First-principles data

Q: What does HSE06 hybrid DFT give for Sm2Ge2O7 in Fd-3m?
A: The heat of formation is -2.6 eV per atom.